Relaxed structures from a DFT study of these cases, among others:
- a bilayer of H-WSeTe (Te-W-Se from the bottom) on H-WSeTe (Se-W-Te from the bottom) in AbA BaB stacking; sites lettered from the bottom, anions in capitals
- a bilayer of H-WSeTe (Te-W-Se from the bottom) on H-WSeTe (Se-W-Te from the bottom) in AbA CbC stacking; sites lettered from the bottom, anions in capitals
- a bilayer of H-WSeTe (Te-W-Se from the bottom) on H-WSeTe (Se-W-Te from the bottom) midway between AbA BaB and AbA CbC stacking; sites lettered from the bottom, anions in capitals
- a bilayer of H-WSeTe (Te-W-Se from the bottom) on H-WSeTe (Se-W-Te from the bottom) in AbA AcA stacking; sites lettered from the bottom, anions in capitals
- a bilayer of H-WSeTe (Te-W-Se from the bottom) on H-WSeTe (Se-W-Te from the bottom) sliding from AbA BaB to AbA CbC stacking; sites lettered from the bottom, anions in capitals
- a bilayer of H-WSeTe (Te-W-Se from the bottom) on H-WSeTe (Se-W-Te from the bottom) with its upper layer shifted 1/6 of the cell's long diagonal from AbA AcA stacking; sites lettered from the bottom, anions in capitals
- a bilayer of H-WSeTe (Te-W-Se from the bottom) on H-WSeTe (Se-W-Te from the bottom) with its upper layer shifted 5/12 of the cell's long diagonal from AbA AcA stacking; sites lettered from the bottom, anions in capitals
- a bilayer of H-WSeTe (Te-W-Se from the bottom) on H-WSeTe (Se-W-Te from the bottom) with its upper layer shifted 7/12 of the cell's long diagonal from AbA AcA stacking; sites lettered from the bottom, anions in capitals

They can include metastable forms, forms that only their symmetry keeps from distorting, and reference structures, such as a clean host or a free molecule. Many lattices were held, and may come from another functional.

A free-standing sheet (2 Se, 2 Te and 2 W atoms), relaxed in r2SCAN+rVV10:
6
Lattice="2.9611 -1.7096 0 2.9611 1.7096 0 0 0 25" pbc="T T F"
Se 0 0 6.902
W 1.974 0 8.516
Te 0 0 10.375
Te 0 0 14.625
W 3.948 0 16.484
Se 0 0 18.098

A free-standing sheet (2 Se, 2 Te and 2 W atoms), relaxed in r2SCAN+rVV10 with the layers' lateral shift held:
6
Lattice="2.9611 -1.7096 0 2.9611 1.7096 0 0 0 25" pbc="T T F"
Se 0.003 0 7.035
W 1.974 0 8.649
Te 5.919 0 10.509
Te 0.99 0 14.491
W 4.935 0 16.351
Se 0.984 0 17.965

A free-standing sheet (2 Se, 2 Te and 2 W atoms), relaxed in r2SCAN+rVV10:
6
Lattice="2.9611 -1.7096 0 2.9611 1.7096 0 0 0 25" pbc="T T F"
Se 0 0 7.233
W 1.974 0 8.847
Te 0 0 10.706
Te 1.974 0 14.294
W 0 0 16.153
Se 1.974 0 17.767

A free-standing sheet (2 Se, 2 Te and 2 W atoms), relaxed in r2SCAN+rVV10 with the layers' lateral shift held:
6
Lattice="2.9611 -1.7096 0 2.9611 1.7096 0 0 0 25" pbc="T T F"
Se 5.92 0 7.187
W 1.974 0 8.801
Te 0.002 0 10.66
Te 2.465 0 14.34
W 0.494 0 16.199
Se 2.47 0 17.813

A free-standing sheet (2 Se, 2 Te and 2 W atoms), relaxed in r2SCAN+rVV10 with the layers' lateral shift held:
6
Lattice="2.9611 -1.7096 0 2.9611 1.7096 0 0 0 25" pbc="T T F"
Se 5.92 0 7.117
W 1.974 0 8.731
Te 0.002 0 10.591
Te 2.96 0 14.409
W 0.987 0 16.269
Se 2.963 0 17.883

A free-standing sheet (2 Se, 2 Te and 2 W atoms), relaxed in r2SCAN+rVV10 with the layers' lateral shift held:
6
Lattice="2.9611 -1.7096 0 2.9611 1.7096 0 0 0 25" pbc="T T F"
Se 0 0 7.095
W 1.974 0 8.709
Te 0 0 10.568
Te 3.455 0 14.432
W 1.48 0 16.291
Se 3.455 0 17.905

A free-standing sheet (2 Se, 2 Te and 2 W atoms), relaxed in r2SCAN+rVV10:
6
Lattice="2.9611 -1.7096 0 2.9611 1.7096 0 0 0 25" pbc="T T F"
Se 0 0 7.1
W 1.974 0 8.715
Te 0 0 10.573
Te 3.948 0 14.427
W 1.974 0 16.285
Se 3.948 0 17.9

A free-standing sheet (2 Se, 2 Te and 2 W atoms), relaxed in r2SCAN+rVV10 with the layers' lateral shift held:
6
Lattice="2.9611 -1.7096 0 2.9611 1.7096 0 0 0 25" pbc="T T F"
Se 5.92 0 7.005
W 1.974 0 8.619
Te 0.002 0 10.478
Te 4.933 0 14.522
W 2.961 0 16.381
Se 4.937 0 17.995

A free-standing sheet (2 Se, 2 Te and 2 W atoms), relaxed in rev-vdW-DF2:
6
Lattice="2.9562 -1.7068 0 2.9562 1.7068 0 0 0 25" pbc="T T F"
Se 0 0 6.918
W 1.971 0 8.551
Te 0 0 10.43
Te 0 0 14.57
W 3.942 0 16.449
Se 0 0 18.082

A free-standing sheet (2 Se, 2 Te and 2 W atoms), relaxed in rev-vdW-DF2 with the layers' lateral shift held:
6
Lattice="2.9562 -1.7068 0 2.9562 1.7068 0 0 0 25" pbc="T T F"
Se 0.003 0 7.043
W 1.971 0 8.676
Te 5.909 0 10.556
Te 0.989 0 14.444
W 4.927 0 16.324
Se 0.982 0 17.957

A free-standing sheet (2 Se, 2 Te and 2 W atoms), relaxed in rev-vdW-DF2:
6
Lattice="2.9562 -1.7068 0 2.9562 1.7068 0 0 0 25" pbc="T T F"
Se 0 0 7.261
W 1.971 0 8.893
Te 0 0 10.774
Te 1.971 0 14.226
W 0 0 16.107
Se 1.971 0 17.739

A free-standing sheet (2 Se, 2 Te and 2 W atoms), relaxed in rev-vdW-DF2 with the layers' lateral shift held:
6
Lattice="2.9562 -1.7068 0 2.9562 1.7068 0 0 0 25" pbc="T T F"
Se 5.91 0 7.207
W 1.971 0 8.84
Te 0.003 0 10.72
Te 2.461 0 14.28
W 0.493 0 16.16
Se 2.466 0 17.793

A free-standing sheet (2 Se, 2 Te and 2 W atoms), relaxed in rev-vdW-DF2 with the layers' lateral shift held:
6
Lattice="2.9562 -1.7068 0 2.9562 1.7068 0 0 0 25" pbc="T T F"
Se 5.911 0 7.132
W 1.971 0 8.765
Te 0.002 0 10.645
Te 2.955 0 14.355
W 0.985 0 16.235
Se 2.958 0 17.868

A free-standing sheet (2 Se, 2 Te and 2 W atoms), relaxed in rev-vdW-DF2 with the layers' lateral shift held:
6
Lattice="2.9562 -1.7068 0 2.9562 1.7068 0 0 0 25" pbc="T T F"
Se 0 0 7.105
W 1.971 0 8.738
Te 0 0 10.617
Te 3.449 0 14.383
W 1.478 0 16.262
Se 3.449 0 17.895

A free-standing sheet (2 Se, 2 Te and 2 W atoms), relaxed in rev-vdW-DF2:
6
Lattice="2.9562 -1.7068 0 2.9562 1.7068 0 0 0 25" pbc="T T F"
Se 0 0 7.109
W 1.971 0 8.743
Te 0 0 10.622
Te 3.942 0 14.378
W 1.971 0 16.257
Se 3.942 0 17.891

A free-standing sheet (2 Se, 2 Te and 2 W atoms), relaxed in rev-vdW-DF2 with the layers' lateral shift held:
6
Lattice="2.9562 -1.7068 0 2.9562 1.7068 0 0 0 25" pbc="T T F"
Se 5.911 0 7.012
W 1.971 0 8.645
Te 0.002 0 10.525
Te 4.925 0 14.475
W 2.956 0 16.355
Se 4.929 0 17.988

A free-standing sheet (2 Se, 2 Te and 2 W atoms), relaxed in optB86b-vdW:
6
Lattice="2.9535 -1.7052 0 2.9535 1.7052 0 0 0 25" pbc="T T F"
Se 0 0 6.915
W 1.969 0 8.548
Te 0 0 10.429
Te 0 0 14.571
W 3.938 0 16.452
Se 0 0 18.085

A free-standing sheet (2 Se, 2 Te and 2 W atoms), relaxed in optB86b-vdW with the layers' lateral shift held:
6
Lattice="2.9535 -1.7052 0 2.9535 1.7052 0 0 0 25" pbc="T T F"
Se 0.003 0 7.039
W 1.969 0 8.673
Te 5.904 0 10.554
Te 0.988 0 14.446
W 4.922 0 16.327
Se 0.981 0 17.961

A free-standing sheet (2 Se, 2 Te and 2 W atoms), relaxed in optB86b-vdW:
6
Lattice="2.9535 -1.7052 0 2.9535 1.7052 0 0 0 25" pbc="T T F"
Se 0 0 7.257
W 1.969 0 8.891
Te 0 0 10.772
Te 1.969 0 14.228
W 0 0 16.109
Se 1.969 0 17.743

A free-standing sheet (2 Se, 2 Te and 2 W atoms), relaxed in optB86b-vdW with the layers' lateral shift held:
6
Lattice="2.9535 -1.7052 0 2.9535 1.7052 0 0 0 25" pbc="T T F"
Se 5.904 0 7.203
W 1.969 0 8.837
Te 0.003 0 10.718
Te 2.459 0 14.282
W 0.492 0 16.163
Se 2.464 0 17.797

A free-standing sheet (2 Se, 2 Te and 2 W atoms), relaxed in optB86b-vdW with the layers' lateral shift held:
6
Lattice="2.9535 -1.7052 0 2.9535 1.7052 0 0 0 25" pbc="T T F"
Se 5.905 0 7.128
W 1.969 0 8.762
Te 0.002 0 10.642
Te 2.952 0 14.358
W 0.984 0 16.238
Se 2.955 0 17.872

A free-standing sheet (2 Se, 2 Te and 2 W atoms), relaxed in optB86b-vdW with the layers' lateral shift held:
6
Lattice="2.9535 -1.7052 0 2.9535 1.7052 0 0 0 25" pbc="T T F"
Se 0 0 7.101
W 1.969 0 8.735
Te 0 0 10.615
Te 3.446 0 14.385
W 1.477 0 16.265
Se 3.446 0 17.899

A free-standing sheet (2 Se, 2 Te and 2 W atoms), relaxed in optB86b-vdW:
6
Lattice="2.9535 -1.7052 0 2.9535 1.7052 0 0 0 25" pbc="T T F"
Se 0 0 7.105
W 1.969 0 8.739
Te 0 0 10.619
Te 3.938 0 14.381
W 1.969 0 16.261
Se 3.938 0 17.895

A free-standing sheet (2 Se, 2 Te and 2 W atoms), relaxed in optB86b-vdW with the layers' lateral shift held:
6
Lattice="2.9535 -1.7052 0 2.9535 1.7052 0 0 0 25" pbc="T T F"
Se 5.905 0 7.009
W 1.969 0 8.643
Te 0.002 0 10.523
Te 4.921 0 14.477
W 2.954 0 16.357
Se 4.924 0 17.991

A free-standing sheet (2 Se, 2 Te and 2 W atoms), relaxed in LDA:
6
Lattice="2.9122 -1.6814 0 2.9122 1.6814 0 0 0 25" pbc="T T F"
Se 0 0 6.939
W 1.941 0 8.555
Te 0 0 10.421
Te 0 0 14.579
W 3.883 0 16.445
Se 0 0 18.061

A free-standing sheet (2 Se, 2 Te and 2 W atoms), relaxed in LDA with the layers' lateral shift held:
6
Lattice="2.9122 -1.6814 0 2.9122 1.6814 0 0 0 25" pbc="T T F"
Se 0.003 0 7.088
W 1.941 0 8.703
Te 5.822 0 10.57
Te 0.973 0 14.43
W 4.854 0 16.297
Se 0.968 0 17.912

A free-standing sheet (2 Se, 2 Te and 2 W atoms), relaxed in LDA:
6
Lattice="2.9122 -1.6814 0 2.9122 1.6814 0 0 0 25" pbc="T T F"
Se 0 0 7.348
W 1.941 0 8.963
Te 0 0 10.832
Te 1.941 0 14.168
W 0 0 16.037
Se 1.941 0 17.652

A free-standing sheet (2 Se, 2 Te and 2 W atoms), relaxed in LDA with the layers' lateral shift held:
6
Lattice="2.9122 -1.6814 0 2.9122 1.6814 0 0 0 25" pbc="T T F"
Se 5.821 0 7.285
W 1.942 0 8.901
Te 0.003 0 10.769
Te 2.424 0 14.231
W 0.485 0 16.099
Se 2.43 0 17.715

A free-standing sheet (2 Se, 2 Te and 2 W atoms), relaxed in LDA with the layers' lateral shift held:
6
Lattice="2.9122 -1.6814 0 2.9122 1.6814 0 0 0 25" pbc="T T F"
Se 5.823 0 7.184
W 1.942 0 8.8
Te 0.002 0 10.667
Te 2.911 0 14.333
W 0.971 0 16.2
Se 2.914 0 17.816

A free-standing sheet (2 Se, 2 Te and 2 W atoms), relaxed in LDA with the layers' lateral shift held:
6
Lattice="2.9122 -1.6814 0 2.9122 1.6814 0 0 0 25" pbc="T T F"
Se -0.001 0 7.14
W 1.942 0 8.757
Te 0 0 10.623
Te 3.397 0 14.377
W 1.456 0 16.243
Se 3.398 0 17.86

A free-standing sheet (2 Se, 2 Te and 2 W atoms), relaxed in LDA:
6
Lattice="2.9122 -1.6814 0 2.9122 1.6814 0 0 0 25" pbc="T T F"
Se 0 0 7.141
W 1.941 0 8.757
Te 0 0 10.623
Te 3.883 0 14.377
W 1.941 0 16.243
Se 3.883 0 17.859

A free-standing sheet (2 Se, 2 Te and 2 W atoms), relaxed in LDA with the layers' lateral shift held:
6
Lattice="2.9122 -1.6814 0 2.9122 1.6814 0 0 0 25" pbc="T T F"
Se 5.823 0 7.037
W 1.941 0 8.653
Te 0.001 0 10.519
Te 4.853 0 14.481
W 2.912 0 16.347
Se 4.855 0 17.963

A free-standing sheet (2 Se, 2 Te and 2 W atoms), relaxed in r2SCAN+rVV10 with the layers' lateral shift held:
6
Lattice="2.9611 -1.7096 0 2.9611 1.7096 0 0 0 25" pbc="T T F"
Se 2.96 1.707 7.076
W 1.974 0 8.69
Te 2.962 -1.707 10.549
Te 2.96 0.425 14.451
W 0.987 0.428 16.31
Se 2.962 0.43 17.924
